Calculated properties

bare Cu(111), reaction Ru(tmm)(CO)3 → Ru(tmm)(CO)2* + CO* (Ru(tmm)(CO)3 = tricarbonyl(trimethylenemethane)ruthenium) at a full inhibitor layer of butylamine (bound by BuNH2 → C4H10N* + ½ H2; 6.1 per nm²), 1.48 nm² cell, gas at 10 Pa / transition-state theory on r²SCAN+rVV10 (remark: not checked against measurements; a surface atom is drawn up, over an unknown barrier; from a constrained structure, not a true saddle; with estimated vibrations) / log10 of the prefactor of the reaction from the adsorbed state in s⁻¹ (250 °C) 12.6 / log10 of the rate constant of the reaction from the adsorbed state in s⁻¹ (250 °C) -33.8
(001)-oriented monoclinic HfO$_{2}$ with an aminated surface of 3.8 NH$_{2}$ bridges and 3.8 OH bridges per nm², reaction N-H* + MoCl5 → N-MoCl4* + HCl, 1.06 nm² cell, gas at 10 Pa / transition-state theory on r²SCAN+rVV10 (remark: this method missed its lab check on sticking probabilities; other bonds change too; the adsorbed molecule has a nearly broken bond; the slab has a lower form; with estimated vibrations) / log10 of the prefactor of the reaction from the adsorbed state in s⁻¹ (250 °C) 13.7 / log10 of the rate constant of the reaction from the adsorbed state in s⁻¹ (250 °C) 4.2
pristine TiN(100), reaction ZrCl4 → ZrCl3* + Cl* at a full inhibitor layer of butanethiol (bound by BuSH → C4H9S* + ½ H2; 5.6 per nm²), 1.78 nm² cell, gas at 10 Pa / transition-state theory on r²SCAN+rVV10 (remark: not checked against measurements; from a constrained structure, not a true saddle; other bonds change too; the inhibitors move aside, over an unknown barrier; the reference layer relaxed to a lower form; the top is only an upper limit; the top may be a constrained point on the way into the layer; with estimated vibrations) / log10 of the prefactor of the reaction from the adsorbed state in s⁻¹ (250 °C) 11.6 / log10 of the rate constant of the reaction from the adsorbed state in s⁻¹ (250 °C) -16.2
bare W(110), reaction [C4H9S]* + MoCp2H2 → H* + [C4H9S]MoH(C5H5)2 (MoCp2H2 = bis(cyclopentadienyl)dihydridomolybdenum) at a full inhibitor layer of butanethiol (bound by BuSH → C4H9S* + ½ H2; 6.1 per nm²), less one molecule per cell,, 1.48 nm² cell, gas at 10 Pa / transition-state theory on r²SCAN+rVV10 (remark: not checked against measurements; from a constrained structure, not a true saddle; the reference layer relaxed to a lower form; the top may be a constrained point on the way into the layer; with estimated vibrations) / log10 of the prefactor of the reaction from the adsorbed state in s⁻¹ (250 °C) 12.2 / log10 of the rate constant of the reaction from the adsorbed state in s⁻¹ (250 °C) -17.6
clean Ru(0001), reaction [C12H28NSi]* + Ru(EtCp)2 → EtCp* + [C12H28NSi]Ru(EtCp)* (Ru(EtCp)2 = bis(ethylcyclopentadienyl)ruthenium) at a full inhibitor layer of (dimethylamino)dimethyl(octyl)silane (bound by SiMe2(nOct)(NMe2) → SiC12H28N* + ½ H2; 1.9 per nm²), less one molecule per cell,, 1.57 nm² cell, gas at 10 Pa / transition-state theory on r²SCAN+rVV10 (remark: not checked against measurements; a structure isn't fully relaxed; from a constrained structure, not a true saddle; the reference layer relaxed to a lower form; with estimated vibrations) / log10 of the prefactor of the reaction from the adsorbed state in s⁻¹ (250 °C) 12.8 / log10 of the rate constant of the reaction from the adsorbed state in s⁻¹ (250 °C) -26.5